[ωB97M-V/SMD//B3LYP-D4] the aqueous cleavage of the Si-O bond of SiH-O at a corner of the cage Si4O6, whose other corners bear H (a cluster model of hydrogen silsesquioxane) by water (helped by H3PO4), 3 further explicit waters, etchant at 1 mol/L, associative path (remark: this method missed its lab check): electronic energy of the addition intermediate Int2 relative to the separated-reactant asymptote = -27.2 kJ/mol